DD-r2SCANH with spin-orbit coupling run on LiZnInAsP (P3m1) finished: theoretical bandgap = 1.1 eV
HSE06 hybrid DFT run on Pb2BiAsF4 (P3m1) finished: theoretical bandgap = 1.4 eV
HSE06 hybrid DFT run on Al3 Mn1 Sb3 Se1 (Pmm2) finished: theoretical bandgap = 1.5 eV
r2SCAN meta-GGA run on C1 Hf6 N1 (P-31c) finished: theoretical bandgap = 0.0 eV